First-principles data

DFT-r2SCAN gives an O vacancy holding one H (charge 0; as H on metal; the missing O was bonded to 2 In, 1 Ga and 1 Zn; nearest metals Zn at 1.7 Å, Ga at 1.9 Å, In at 2.3 Å, In at 2.6 Å and In at 3.9 Å) in low-density a-InGaZnO4 model with ρ = 5.24 g·cm⁻³ (remark: not checked against measurements; a learned potential made the glass; this form is never the stable one in HSE06) a standard deviation σ of the entire In, Ga and H hyperfine pattern in ESR of 81.0 mT, a standard deviation σ of the entire In, Ga and H hyperfine pattern in ESR after removing the nucleus with the largest contribution of 50.0 mT and a spin PR (fraction of the ~170-atom supercell) of 0.045.